Cs₄SrSn₃Se₉ [R3, #146]; HSE06 hybrid DFT; electronic permittivity: 4.77; refractive index: 2.18; birefringence: 0.005; reflectance below the gap: 0.138; electronic polarisability: 78.9 Å³ per formula unit